At the HSE level, BaSO<sub>4</sub> [I4<sub>1</sub>/amd, no. 141] shows a computed bandgap of 7.74 eV. At the r²SCAN level, ScMgYO<sub>4</sub> [Pnma, no. 62] shows a shear modulus G of 96 GPa and a Young's modulus (Y) of 241 GPa. At the RPBE level, a (001) slab of InZn<sub>20</sub>Ni<sub>30</sub>NaGe<sub>4</sub> [C2/m, no. 12] shows a ΔE_O (RPBE) of 0.23 eV, a RPBE adsorption energy of CO of -1.31 eV and a DFT-RPBE adsorption energy of atomic oxygen minus that of CO of 1.54 eV. At the r²SCAN level, a (210) slab of GaIr [P2<sub>1</sub>3, no. 198] shows an E<sub>vac</sub> − E<sub>F</sub> of 4.63 eV. At the r²SCAN+U+rVV10 level, a (101) slab of VCrO<sub>5</sub> [P2<sub>1</sub>/m, no. 11] shows a surface energy γ of 0.50 J/m^2. According to r²SCAN, Ni2PtGa3 [P6/mmm] has a density of 9.57 g/cc, an energy above the convex hull of competing phases of 0 meV/atom, an energy of cohesion of 4.41 eV atom⁻¹ and a DOS(E<sub>F</sub>) of 0.33 per eV per atom. According to r²SCAN, IrK<sub>3</sub>O<sub>5</sub> [C2/m, no. 12] has a net spin moment of 0.00 μB/atom. At the r²SCAN level, FeMoP [P-62m, no. 189] shows a largest site-resolved magnetic moment of 1.76 μ_B, a μ<sub>0M</sub> of 0.00 T, a modulus of the electron spin polarization P(E<sub>F</sub>) of 0.00 % and an E(lowest non-FM order) − E(FM) of -51 meV per magnetic atom.